rock-salt PbS, molybdenum interstitial by r²SCAN+rVV10 (remark: the spin is unsure; a lower state may be missing) → local moment on the Mo atom (charge +2, in its PAW sphere) 2.51 μB, local moment on the Mo atom (charge +1, in its PAW sphere) 2.87 μB